Computed values

| formula | symmetry | functional | V/N [Å^3/atom] |
|---|---|---|---|
| Fe3PtNi | P4mm, tetragonal | PET-OMat-S (machine-learned potential) | 13 |